Simulation summary

formula  system  method  remark  shortest bond length Hf-O [Å]  longest bond length Hf-O [Å]  bond length Hf-O (to the adsorbate) [Å]
amino-functionalized (001) facet of monoclinic-phase HfO2, carrying 3.8 NH2 bridges and 3.8 OH bridges per nm²  surface Hf atom (bonded to 6 O, and to O of the adsorbate; 1.6 Å below the adsorbate-free surface's top heavy atom) beside reacted HCOOH (split into CHO2 (on Hf) and H (on N)), coverage 0.95 per nm²  r2SCAN+rVV10  the surface is metastable, as it has a lower form; other products may be lower  2.00  2.22  2.37